Computed values

| Crystal | System | Theory | Remark | Electronic adsorption energy ΔE_ads, exothermic negative [eV] |
|---|---|---|---|---|
| SiCl4 adsorbed on α-cristobalite SiO2(101) with 4.9 OCH3 per nm² | coverage 0.61 per nm², intact | CCSD(T)-corrected RPA+rSE//r2SCAN+rVV10 | not checked against measurements; distant slab atoms move, so it may depend on the cell's size; at best metastable, as a reacted form is lower in r2SCAN+rVV10 | -0.36 |
| CF4-adsorbed hydroxylated α-Al2O3 (0001) surface, 15.3 bridging OH groups/nm² | molecularly adsorbed at 0.73 per nm² | rev-vdW-DF2//r2SCAN+rVV10 | not checked against measurements | -0.20 |
| CH3 adsorbed on Ru(0001) precovered with 1 ML H in fcc hollows | molecularly adsorbed at 0.99 per nm² | r2SCAN+rVV10 | not checked against measurements; at best metastable, as a reacted form is lower in r2SCAN+rVV10 | -1.06 |
| Hf(NMe2)4 adsorbed on bare monoclinic HfO2(-111) | coverage 0.76 per nm², intact | rev-vdW-DF2//r2SCAN+rVV10 | not checked against measurements | -3.16 |